Simulation summary

Task: estimate the GGA-PBEsol result for AlGeNi [No. 216].
Answer: V/N 14.5 Å3/atom

Q: What does GGA-PBEsol give for CdLiRbS2 [No. 119]?
A: The ΔE_f is -1.07 eV/atom.